- single Sb adatom on bare CoSi2(111), ending in a Si-Co-Si trilayer: r2SCAN+rVV10 closest Si separation at the energetically most favourable adsorption site 2.75 Å, zad − z_top(clean) at the lowest-energy site 1.45 Å, net Bader charge at the lowest-energy adsorption site 0.30 e, adatom spin moment magnitude (Hirshfeld) at the preferred adsorption site 0.00 μB